- tetragonal LiRb2TeF [P4/mmm]: PBEsol+D3(BJ) volume per atom 26 A^3/atom
- monoclinic Sc4N2O3 [C2/m]: DFT-PBEsol volume per atom 12 A^3/atom
- cubic Mn2CoGe [F-43m], +1.5% uniaxial deformation along [001]: CHGNet 0.3.0 (machine-learned potential) volume per atom 12 A^3/atom
- cubic LiVOsSn [F-43m]: DFT (r2SCAN) volume per atom 15 A^3/atom
- trigonal Y3BiSe4F4 [P3m1]: r2SCAN+rVV10+SOC volume per atom 19 A^3/atom
- rhombohedral NaBaCaAgBr6 [R3]: DFT (LDA) volume per atom 30 A^3/atom
- rhombohedral La2RhTe [R-3m]: DFT (r2SCAN) volume per atom 30 A^3/atom
- triclinic AgTeO [P1], ε_biax = -3% in the (001) plane: DFT-PBEsol volume per atom 19 A^3/atom